Formula; Symmetry; Case; Theory; Average displacement of first-nearest-neighbor atoms away from the defect site [Å]; Maximum displacement of a host atom from its unrelaxed position [Å]
ZrSi2-type hafnium disilicide; -; neutral silicon vacancy (next to 6 Hf and 2 Si), 30-atom cell; PBEsol; -0.052; 0.281
Tl3SbS3; R3m; neutral antimony antisite on the sulfur site, 28-atom cell; PBEsol; 0.112; 0.514
stumpflite (PtSb); -; neutral antimony vacancy, 32-atom cell; PBE; 0.087; 0.118
MgZn2O3; R3; neutral Zn vacancy (site 2 of 2), 24-atom cell; r2SCAN; 0.225; 0.256
K2PO3F; Pnma; neutral K vacancy (7-fold site), 28-atom cell; r2SCAN; 0.089; 0.328
Hf2Nb3WN6; P3m1; neutral Nb vacancy (site 2 of 3), 48-atom cell; PBE; 0.064; 0.091
Ti3Ta3C4N2; P4mm; neutral N vacancy (next to 2 Ta and 4 Ti), 48-atom cell; PBE; 0.083; 0.104
Si4CGe3; R3m; neutral Si vacancy (site 2 of 4), 32-atom cell; r2SCAN; 0.259; 0.499
GeSi2N4; Pm; neutral nitrogen vacancy (site 1 of 8), 28-atom cell; PBEsol; -0.104; 0.293
CoP3 (cobalt triphosphide); Im-3; neutral cobalt vacancy, 32-atom cell; PBEsol; -0.032; 0.068
ZrHfCN; P3m1; neutral hafnium vacancy, 36-atom cell; r2SCAN; 0.142; 0.172
fluorite calcium fluoride; -; neutral fluorine vacancy, 24-atom cell; PBE; 0.015; 0.023